Crystal & Space group & System & Method & Result \\
\hline
Cd7STe6 & R3m & +1% biaxial strain in the (0001) plane & PET-OMAD-S (machine-learned potential) & E$_{strained}$ − E$_{unstrained}$ 1.357 meV atom⁻¹; mean biaxial stress (tension positive) 0.671 GPa \\
CaO₈SrY₄ & Amm2, orthorhombic & (001) plane strained biaxially by -1.2% & mTASK & calculated min. direct gap 5.041 eV \\
Sc$_5$Co$_4$Ga & P4/mmm, #123 & - & PET-OMat-S (machine-learned potential) & volume per atom 16.0 Å³/atom \\
Y$_3$Ni$_4$As$_4$ & Immm, #71 & - & PET-OMat-S (machine-learned potential) & G$_{VRH}$ 53.25 GPa; polycrystalline Young's modulus (Hill) 137.3 GPa; polycrystalline Poisson's ratio ν (Hill average) 0.289; polycrystalline longitudinal sound velocity 5.067 km s⁻¹; aggregate shear-wave velocity V$_S$ 2.761 km s⁻¹; Debye temperature Θ$_D$ from the average sound velocity 354.4 K \\
AuInSb & I4mm, #107 & - & r²SCAN+SOC & volume per atom 23.2 Å³/atom \\
Au$_2$In$_3$Sb$_2$ & Fmm2, #42 & - & PBEsol & enthalpy of formation 0.00 eV per atom \\
LaPt5 & R3m & - & PBEsol & crystallographic density D$_x$ 17.39 g/cm3; mean NN distance 2.794 Å; a-axis length 5.319 Å; lattice parameter c 13.03 Å; average of the 16 shortest interatomic distances from the La site 3.154 Å \\
Ag$_2$LiSbTe$_4$ & I$\bar{4}$2m, #121 & - & HSEsol & calculated min. direct gap 0.735 eV \\
TaMoPt$_4$ & Pmmm, #47 & - & PBEsol & enthalpy of formation -0.58 eV per atom \\
Ca$_2$NiO$_4$ & I4/mmm, #139 & ↑↓↑↓ spin stacking of (001) planes & r2SCAN & a-axis length 3.692 Å; lattice parameter c 11.69 Å; crystallographic density D$_x$ 4.228 g/cm3; mean NN distance 1.987 Å \\
NaUO$_3$ & Pm$\bar{3}$m, #221 & - & HISS & average electron effective mass 1.27 m0 \\
Cr5Co & Cmmm & - & PET-OMat-S (machine-learned potential) & G$_{VRH}$ 100.2 GPa; polycrystalline Young's modulus (Hill) 256.5 GPa; polycrystalline Poisson's ratio ν (Hill average) 0.279; polycrystalline longitudinal sound velocity 6.518 km s⁻¹; aggregate shear-wave velocity V$_S$ 3.607 km s⁻¹; Debye temperature Θ$_D$ from the average sound velocity 530.7 K \\